Computed values

- Cu₂YbLiP₂ in P-3m1, neutral point defect V_Yb, 24-atom cell: DFT-PBEsol N(E) within ~0.4 eV of EF 1.334 states/eV per atom
- Nb3Mo3CN5 in P3m1: r2SCAN+D3(BJ)-ATM+SOC N(E) within ~0.4 eV of EF 0.438 states/eV per atom
- Zn₇Rh in Fm-3m, neutral point defect V_Zn (next to 12 Zn), 32-atom cell: vdW-DF-cx N(E) within ~0.4 eV of EF 0.355 states/eV per atom
- cubic titanium trialuminide, point defect Pb_Ti, 12.5% Pb: DFT-r2SCAN N(E) within ~0.4 eV of EF 0.523 states/eV per atom
- InCu₂Pd in P4/mmm, point defect Co_Cu, 1 in 16: DFT-r2SCAN N(E) within ~0.4 eV of EF 0.356 states/eV per atom, spin polarization near the Fermi level -1.67 %, net spin magnetic moment per cell 1.693 Bohr magnetons, largest on-site spin moment 1.847 Bohr magnetons
- Sn₄AgIr₃Sr₂ in P-4m2, neutral point defect Ir_Sn (site 2 of 3), 30-atom cell: DFT-HSE06 N(E) within ~0.4 eV of EF 0.510 states/eV per atom
- lanthanum platinum borocarbide in I4/mmm, point defect P_C, 1 in 5: DFT-r2SCAN N(E) within ~0.4 eV of EF 0.361 states/eV per atom
- Al₇Zn₂ in P-31m: DFT-PBEsol (remark: doubtful) N(E) within ~0.4 eV of EF 0.337 states/eV per atom